free-standing ZrO2 slab (parent phase: tetragonal P42/nmc, orientation: (001), cation layers: 6), Miller indices referred to a 3.6 × 3.6 × 5.2 Å cell, 1 HF adsorbed per 26 Å² surface cell on each side; r²SCAN+rVV10 (remark: not checked against measurements; the film left that phase as it relaxed, and what it became depends on the search); ⟨dM–F⟩ for surface μ_2-F 2.13 Å; average q_Bader of surface F bound to 2 cations -0.76 e; ⟨dM–O⟩ for surface μ_2-O 1.99 Å; average q_Bader of surface O bound to 2 cations -1.22 e; ⟨dM–O⟩ for surface μ_3-O 2.15 Å; average q_Bader of surface O bound to 3 cations -1.35 e
free-standing HfO2 slab (parent phase: tetragonal P42/nmc, orientation: (001), cation layers: 6), both surfaces with 2 × (2 F in place of one O) per 25 Å² cell each, indexed to a 3.6 Å × 3.6 Å × 5.2 Å cell; r²SCAN+rVV10 (remark: not checked against measurements; it may have no barrier to the lower form; only metastable); ⟨dM–F⟩ for surface μ_2-F 2.09 Å; average q_Bader of surface F bound to 2 cations -0.74 e; ⟨dM–O⟩ for surface μ_2-O 1.93 Å; average q_Bader of surface O bound to 2 cations -1.15 e
isolated slab with 8 metal-atom layers built from bulk ferroelectric Pca21 Hf0.5Zr0.5O2 in the (010) orientation, P ∥ c, alt. Hf/Zr planes, O swapped for 2 F on both sides, 2× per side per 27 Å²; r²SCAN+rVV10 (remark: not checked against measurements); ⟨dM–F⟩ for surface μ_2-F 2.13 Å; average q_Bader of surface F bound to 2 cations -0.74 e; ⟨dM–O⟩ for surface μ_4-O 2.20 Å; average q_Bader of surface O bound to 4 cations -1.33 e